Compound  Symmetry  Case  Functional  Remark  Result
C (carbon)  Fd3̄m  diffusion of the Se(C)-v(C) complex, path: the lowest for long-range travel, charge 0  r2SCAN  depends on the cell's size; a rival form or path lies close; this method missed its lab check  migration volume (positive if pressure raises the barrier) 4.6 Å³; slope of the migration barrier with tensile biaxial strain in the (001) plane (minimum over orientations) -442 meV/%; slope of the migration barrier with tensile biaxial strain in the (001) plane (maximum over orientations) 69 meV/%; slope of the migration barrier with tensile strain under uniaxial stress along [110] (minimum over orientations) -305 meV/%; slope of the migration barrier with tensile strain under uniaxial stress along [110] (maximum over orientations) 277 meV/%
Cu2O  Pn-3m  Ar migration by the interstitial mechanism, path: the lowest for long-range travel, charge 0  HSE06  an unconfirmed saddle; depends on the cell's size; not checked against measurements  migration volume (positive if pressure raises the barrier) -13.2 Å³; slope of the migration barrier with tensile biaxial strain in the (001) plane (minimum over orientations) -33 meV/%; slope of the migration barrier with tensile biaxial strain in the (001) plane (maximum over orientations) 59 meV/%; slope of the migration barrier with tensile strain under uniaxial stress along [110] (minimum over orientations) -57 meV/%; slope of the migration barrier with tensile strain under uniaxial stress along [110] (maximum over orientations) 34 meV/%
fcc silver  -  diffusion of the Mn(Ag)-v(Ag) complex, path: the lowest for long-range travel  RPBE  a rival form or path lies close; the same calculation in PBEsol missed its lab check  migration volume (positive if pressure raises the barrier) 3.9 Å³; slope of the migration barrier with tensile biaxial strain in the (111) plane (minimum over orientations) -26 meV/%; slope of the migration barrier with tensile biaxial strain in the (111) plane (maximum over orientations) -16 meV/%; slope of the migration barrier with tensile strain under uniaxial stress along [100] (minimum over orientations) -43 meV/%; slope of the migration barrier with tensile strain under uniaxial stress along [100] (maximum over orientations) 17 meV/%
CaF₂ (calcium fluoride)  Fm3̄m  diffusion of the Al(Ca)-v(Ca) complex, path: the lowest for long-range travel, charge -1  PBEsol  a rival form or path lies close; not checked against measurements  migration volume (positive if pressure raises the barrier) 6.9 Å³; slope of the migration barrier with tensile biaxial strain in the (001) plane (minimum over orientations) -105 meV/%; slope of the migration barrier with tensile biaxial strain in the (001) plane (maximum over orientations) 36 meV/%; slope of the migration barrier with tensile strain under uniaxial stress along [110] (minimum over orientations) -80 meV/%; slope of the migration barrier with tensile strain under uniaxial stress along [110] (maximum over orientations) 99 meV/%
B4 zinc oxide  -  diffusion of the Cd(Zn)-v(Zn) complex, path: the lowest for long-range travel, charge -2  PBEsol  a rival form or path lies close; not checked against measurements  migration volume (positive if pressure raises the barrier) -0.3 Å³; slope of the migration barrier with tensile biaxial strain in the (001) plane 5 meV/%; slope of the migration barrier with tensile strain under uniaxial stress along [100] (minimum over orientations) -9 meV/%; slope of the migration barrier with tensile strain under uniaxial stress along [100] (maximum over orientations) 7 meV/%
wurtzite beryllium oxide  P6₃mc  diffusion of the Li(Be)-v(Be) complex, path: the lowest for long-range travel within one plane, charge -3  HSE06  the pair may not be bound; a rival form or path lies close; not checked against measurements  migration volume (positive if pressure raises the barrier) -0.6 Å³; slope of the migration barrier with tensile biaxial strain in the (001) plane -3 meV/%; slope of the migration barrier with tensile strain under uniaxial stress along [100] (minimum over orientations) -59 meV/%; slope of the migration barrier with tensile strain under uniaxial stress along [100] (maximum over orientations) 61 meV/%
hafnon (hafnium silicate)  -  diffusion of the N(O)-v(O) complex, path: the lowest for long-range travel along one line, charge -1  r2SCAN  a rival form or path lies close; not checked against measurements  migration volume (positive if pressure raises the barrier) 5.0 Å³; slope of the migration barrier with tensile biaxial strain in the (001) plane -90 meV/%; slope of the migration barrier with tensile strain under uniaxial stress along [100] (minimum over orientations) -58 meV/%; slope of the migration barrier with tensile strain under uniaxial stress along [100] (maximum over orientations) -27 meV/%
cubic Y2O3  Ia-3  Sc migration by the vacancy mechanism, path: the lowest for long-range travel, on Y's site, paired with a vacancy of Y, charge -3  HSE06  a rival form or path lies close; not checked against measurements  migration volume (positive if pressure raises the barrier) 10.7 Å³; slope of the migration barrier with tensile biaxial strain in the (001) plane (minimum over orientations) -195 meV/%; slope of the migration barrier with tensile biaxial strain in the (001) plane (maximum over orientations) 10 meV/%; slope of the migration barrier with tensile strain under uniaxial stress along [110] (minimum over orientations) -107 meV/%; slope of the migration barrier with tensile strain under uniaxial stress along [110] (maximum over orientations) 47 meV/%